DFT results

* tetragonal Cr2 Rh3 Zn1(101) [P4/mmm], 11.3 Å film: v2-sregTM (remark: doubtful) work function 4.38 eV
* tetragonal Ni1 Ru4 V3(100) [I4/mmm], 4.2 Å film: r²SCAN work function 4.79 eV
* Rh1 W1, film, in (110) orientation,, about 8 Å thick ({100} on the underlying cubic axes), with Co for the outermost Rh: GGA-PBEsol work function 4.52 eV
* Cu4 Ni1, film, in (110) orientation,, about 8 Å thick ({210} on the underlying cubic axes): r²SCAN work function 4.45 eV
* orthorhombic Co1 Ga2(010) [Fddd], 8.7 Å film: HSE06 work function 4.60 eV
* tetragonal Au1 Ba2 O4(001) [I4/mmm], 19.3 Å film: r²SCAN (remark: doubtful) work function 3.09 eV
* Au8CuIn2 [Immm], (001) surface, 17.7 Å film: r²SCAN work function 4.56 eV
* LaIrZn [P-6m2], (11-20) surface, 8.6 Å film: r²SCAN work function 3.32 eV